Simulation summary

Cd4ZnHgTe6 in Pm; HSE06+D3(BJ) (remark: doubtful: it includes the strain energy of another functional's geometry); mixing enthalpy with respect to Pm Cd₂HgTe₃ and Pm Cd₂ZnTe₃ 1.707 meV per atom